First-principles data

We ran hybrid DFT (HSE06) on Ag6O6Te (space group R-3, rhombohedral) and found that its theoretical direct gap Eg^dir is 1.81 eV, its theoretical fundamental gap including spin–orbit effects is 1.20 eV and its theoretical spin-orbit-corrected direct band-gap energy is 1.78 eV.

We ran DFT (r2SCAN) on Mo2Na2O7 (space group P-1, triclinic) and found that its V/N is 16.9 Å³ per atom.

We ran DFT (r2SCAN) on In4Ni2SrY (space group Amm2, orthorhombic) and found that its bandwidth of hyperbolic dispersion is 0.00 eV and its mean ε2 over 800–2500 nm (interband only, no Drude term) is 31.

We ran DFT (r2SCAN) on Li3MnO6Pt (space group C2, monoclinic) and found that its manganese electric field gradient (Vzz) is 2.67 ×10²¹ V/m², its (Vxx − Vyy)/Vzz at the Mn site is 0.03, its Mn quadrupolar coupling magnitude is 21.3 MHz and its Mn NQR frequency ν_NQR (highest line) is 6.39 MHz.

We ran DFT (r2SCAN) on Ag2F8PdRu (space group P-1, triclinic) and found that its magnetic moment is 0.00 μB/atom.

When K3Mo2Br9 (space group P63/m) is calculated with r2SCAN+U+rVV10, the shortest Mo–Br distance is 2.56 angstrom and the shortest K–Br distance is 3.33 angstrom.

When GeSb2Se4 (space group R3m) is calculated with r2SCAN+rVV10, the Bader partial charge averaged over Ge sites is 0.67 e, the Bader partial charge averaged over Sb sites is 0.95 e and the Bader partial charge averaged over Se sites is -0.64 e.

We ran r2SCAN+rVV10 on Fr2KGdBr6 (space group Fm-3m) and found that its ΔHf is -2.08 eV/atom.

We ran r2SCAN+rVV10 on C6H6CoNO3P (space group P-1) and found that its elastic constant C24 is -3.1 GPa, its elastic constant C25 is 2.2 GPa, its elastic constant C26 is -16.4 GPa, its elastic constant C34 is -2.2 GPa, its elastic constant C35 is 1.1 GPa and its elastic constant C36 is 0.0 GPa.

We ran DFT (r2SCAN) on Hf5P6Sc (space group C2/m, monoclinic) and found that its Bader partial charge averaged over Sc sites is 1.63 e, its Bader partial charge averaged over Hf sites is 1.82 e and its Bader partial charge averaged over P sites is -1.79 e.

We ran DFT (r2SCAN) on Ge4IrPt (space group I41/amd, tetragonal) and found that its reflectance dip wavelength is 500 nm and its reflectance at the dip minimum is 47 %.

When O4SSn (space group P-1, triclinic) is calculated with r2SCAN+rVV10, the effective hole mass along a direction tilted 17° from the normal to the a–b plane is 0.70 m0, the effective mass of holes at an angle of 19° to [110] is 1.6 m0 and the effective mass of holes at an angle of 24° to [1−10] is 1.9 m0.

When Ga3Pt4Y2 (space group Cmce, orthorhombic) is calculated with DFT (r2SCAN), the Fermi-level density of states is 0.45 per eV per atom.

We ran r2SCAN+rVV10 on Bi3Ca10Sb3 (space group P-62m, hexagonal) and found that its elastic constant C11 is 96.4 GPa, its elastic constant C12 is 24.4 GPa, its elastic constant C13 is 17.4 GPa, its elastic constant C33 is 53.6 GPa and its elastic constant C44 is 22.0 GPa.

We ran r2SCAN+rVV10 on CuRbSTe2Zr (space group Cmcm, orthorhombic) and found that its Bader partial charge averaged over Rb sites is 0.79 e, its Bader partial charge averaged over Cu sites is 0.32 e, its Bader partial charge averaged over Zr sites is 1.91 e, its Bader partial charge averaged over Te sites is -0.93 e and its Bader partial charge averaged over S sites is -1.16 e.

We ran r2SCAN+rVV10 on Cs2PoS2 (space group Cmc21) and found that its ΔHf is -1.01 eV/atom.

We ran DFT (r2SCAN) on Pt6AgSb (space group Fm-3m) and found that its reflectance dip wavelength is 600 nm and its reflectance at the dip minimum is 57 %.

We ran r2SCAN+rVV10 on Bi3Pd (space group Im-3, cubic) and found that its C_abs/V of a small sphere in water (400–700 nm) is 16 μm²/μm³ and its C_abs/V of a small sphere in water (700–1350 nm) is 3.9 μm²/μm³.

When Ag2Br8MnSr (space group P2/m, monoclinic) is calculated with r2SCAN+U+rVV10, the Ag local moment is -0.23 μB and the Mn local moment is 4.31 μB.

We ran r2SCAN+rVV10 on BaCdSb2 (space group I4/mmm, tetragonal) (remark: metallic, and in good metals electrons carry most of the heat) and found that its B/G is 1.50, its compressional wave velocity is 3.43 km s⁻¹, its S-wave velocity VS is 2.04 km s⁻¹, its Debye velocity is 2.26 km s⁻¹, its θD is 212 K and its amorphous limit of the lattice thermal conductivity is 0.42 W/(m K).

When Ti3InB (space group Pm-3m) is calculated with DFT (r2SCAN), the occupation n_3d per Ti atom is 2.8, the centre of gravity of the occupied Ti 3d states with respect to the Fermi energy is -1.76 eV, the occupation n_5s per In atom is 1.2, the centre of gravity of the occupied In 5s states with respect to the Fermi energy is -6.06 eV, the occupation n_5p per In atom is 2.7 and the centre of gravity of the occupied In 5p states with respect to the Fermi energy is -2.15 eV.

We ran DFT (r2SCAN) on Au4Mg3Zn7 (space group C2/m, monoclinic) and found that its V/N is 16.4 Å³ per atom.

We ran hybrid DFT (HSE06) on KTlNpCl6 (space group P-31c) and found that its theoretical direct gap Eg^dir is 3.24 eV.

We ran DFT (r2SCAN) on YbIn2 (space group P63/mmc) and found that its elastic constant C11 is 98.4 GPa, its elastic constant C12 is 47.8 GPa, its elastic constant C13 is 23.3 GPa, its elastic constant C33 is 74.2 GPa and its elastic constant C44 is 42.4 GPa.